DFT results

SCAN gives Li4Zn4As3P in P-43m a ΔE_mix vs. F-43m LiZnP and F-43m LiZnAs of 3.475 meV per atom.